First-principles data

r2SCAN run on TaN (space group P-6m2), dissolved Ru, rich limits set by the pure elements or spontaneous vacancies, ignoring other compounds (remark: not checked against measurements) finished: equilibrium activation energy of diffusion as an interstitial, from its most stable site (Ta-rich) = 9.71 eV, equilibrium activation energy of diffusion as an interstitial, from its most stable site (N-rich) = 12.37 eV
r2SCAN run on tantalum metal (space group Im3̄m), silicon impurity atoms dissolved (remark: this method missed its lab check) finished: equilibrium activation energy of diffusion as an interstitial, from its most stable site = 3.26 eV